Formula, Symmetry, Functional, Maximum magnitude of the atomic-sphere moment μ(Ti) [Bohr magnetons]
TiBrCl2, Amm2, HSE06 hybrid DFT, 0.73